compound	symmetry	method	DOS at E_F [per eV per atom]
Ti2TaC3	Pnma	r2SCAN	0.25
Mg4La3Si4	Immm, No. 71	r2SCAN	0.47
V14MoRu	P4/mmm	r2SCAN	1.32
Al3Cu5	Cmmm, No. 65	r2SCAN	0.18
Sn4Pd3NiLa2	P-4m2, No. 115	r2SCAN	0.58
ZnMgYCa	F-43m, No. 216	r2SCAN	0.74
Au4Ba	C2/m, No. 12	r2SCAN	0.25
Sc3Ir4Ga	Pmmm	r2SCAN	0.13
IrNiHf4	I422, No. 97	r2SCAN	1.24
CuPd2Mg6	P-3m1, No. 164	r2SCAN	0.34
YSr5S6	C2/m, No. 12	r²SCAN+rVV10	0.20
Ga3Zn3Ti	R-3m, No. 166	r2SCAN	0.30
Ag2RuCa8	Cm, No. 8	r2SCAN	0.64
Bi5Au6	Cmmm, No. 65	r2SCAN	0.40
AuNi2CoSc4	R-3m, No. 166	r2SCAN	0.52
ordered ScIn0.5Al2.5	Amm2, No. 38	r2SCAN	0.47
Sr2MgRuO6	C2/m	r2SCAN	0.37
Ag5Mg5La2	Pmmm, No. 47	r2SCAN	0.64
CrTlTe2	P-3m1, No. 164	r²SCAN+rVV10	0.15
Pd3Ag4	C2/m	r2SCAN	0.44
PtPdLa	Cmcm, No. 63	r2SCAN	0.31
Ga6Pt3Y	P21/m, No. 11	r2SCAN	0.31
Nb2Si	I4/mcm, No. 140	r2SCAN	0.60
Ce3TaO6Br3	P63/m	r²SCAN+U	1.07
Ga3Rh2Sc3Ge	P-62m, No. 189	r2SCAN	0.51
Pt8Pd3Rh	P1, No. 1	r2SCAN	1.34
CeRh4B4	P42/nmc	r2SCAN	0.61
ZnHf3N	Cmcm, No. 63	r2SCAN	0.61
ordered Ba0.5Sr0.5Ni	Amm2, No. 38	r2SCAN	0.53
Zn4AuY5	P4/mmm, No. 123	r2SCAN	0.83
BaCu2Zn9	I41/amd	r2SCAN	0.30
Pt3GeBi5	P31m, No. 157	r²SCAN+rVV10	0.40